| crystal | space group | case | method | remark | result |
|---|---|---|---|---|---|
| MgTl<sub>2</sub>SnS<sub>4</sub> | I-42m | neutral sulfur self-interstitial (S<sub>i</sub>), 32-atom simulation cell, with respect to the elemental phases | PBEsol | - | defect formation enthalpy ΔH<sub>f</sub> 1.0 eV |
| half-Heusler TiNiSb | - | (110) surface plane, 12.5 Å slab | v2-sregTM | - | DOS within ~0.2 eV of E<sub>F</sub> 0.668 states/eV per atom |
| Zr<sub>3</sub>Fe | Cmcm | - | HSEsol | - | DOS within ~0.2 eV of E<sub>F</sub> 0.907 states/eV per atom |
| Ag<sub>2</sub>ZnGeTe<sub>4</sub> | I-42m | neutral zinc vacancy defect (Vac<sub>Zn</sub>), calculated in a cell of 32 atoms | r2SCAN | - | DOS within ~0.4 eV of E<sub>F</sub> 0.379 states/eV per atom |
| orthorhombic Mo3ReS4Se4 | Imm2, orthorhombic | neutral vacancy on the molybdenum sublattice (next to 3 S and 3 Se), 24-atom cell, chemical potentials of the pure elements | MACE-MPA-0 (machine-learned potential) | doubtful: it includes the strain energy of another functional's geometry | defect formation enthalpy ΔH<sub>f</sub> 4.7 eV |
| ScNi<sub>5</sub>Al<sub>4</sub> | P4/mmm | (110) surface plane, 8.2 Å slab | LDA | - | calculated bandgap energy 0.0 eV |
| HfCu<sub>4</sub>Zn<sub>4</sub> | I4/mmm | (110) surface plane, 11.9 Å slab | HSE06 | - | calculated bandgap energy 0.0 eV |
| Ba<sub>2</sub>FeBiO<sub>6</sub> | Fm-3m | (110) surface plane, 5.8 Å slab | r²SCAN+rVV10 | not the ground state | largest local spin magnetic moment μ<sub>spin</sub> 2.184 μ_B |